compound & space group & case & theory & remark & result \\
\hline
zinc-blende AlAs & F-43m & La on Al's site next to a vacancy of Al, in the lowest form on its migration path & DD-r2SCAN & not checked against measurements & relaxation volume at charge -3, Fermi level at the top of the valence band 12.3 Å3; relaxation volume ΔV_rel of the -3 charge state, Fermi energy at the conduction band edge 21.0 Å3 \\
amorphous GaZnO_x (Ga/Zn = 1/2) & - & O atom (neighbours Ga at 1.81 Å (which has 4 O), Ga at 1.82 Å (4 O), Zn at 2.01 Å (4 O); 3.4 Å from the defect) at an O vacancy holding one H (charge +1; as H on metal; the missing O was bonded to 1 Ga and 3 Zn; nearest metals Zn at 1.8 Å, Zn at 1.9 Å, Zn at 2.8 Å, Ga at 3.0 Å and Zn at 3.2 Å) & HSE06 on r2SCAN geometries & such values missed their lab check; a learned potential made the glass; includes a lasting rearrangement of the glass & C_Q(¹⁷O) 4.83 MHz; quadrupole asymmetry parameter η 0.80 \\
HfO₂ & Pca2₁, no. 29 & Ti atom occupying a Hf lattice site (Ti_{Hf}), charge +2, spin 1, about C1 symmetry, nucleus: Hf with 7 O at 2.10 to 2.22 Å, 3.26 Å from the atom with the most spin & PBEsol on HSE06 geometries & a lower, rearranged state exists; the electron may be partly the host's own & Voronoi spin population of the atom -0.006 electrons \\
amorphous SiOₓ with x = 1.75 (modelled as Si40O70) & - & one He atom, at one cell's bottleneck, in a ring of 7 Si and 7 O atoms, centred 2.07 Å from the nearest atom of the undisturbed glass, closest contact He to O 2.28 Å & PBE0-D3(BJ) on r2SCAN+rVV10 geometries & not checked against measurements; the glass is a bond-switching model & permeation energy barrier ΔE_perm (top of the easiest pathway through the glass, with the free gas as zero) 0.37 eV \\